Calculated properties

DFT-r2SCAN gives InWO in R-3m a density of 10.56 g/cm³, an energy above competing phases of 198 meV/atom, a cohesive energy of 5.25 eV/atom and a states at Fermi level of 0.25 per eV per atom.